First-principles data

According to DFT (r2SCAN), V_O–N complex near the a-Hf0.5Zr0.5O2/a-SiO2 interface (d_int = 1.2 Å (in a-Hf0.5Zr0.5O2, from interface #1)) (remark: one site in one model; a metastable level in HSE06; the defect moves or rebonds away from this site; includes a wider rearrangement of the stack; the same calculation in HSE06 missed its lab check) has a transition level above valence band of amorphous Hf0.5Zr0.5O2 (+1/0) of 1.11 eV.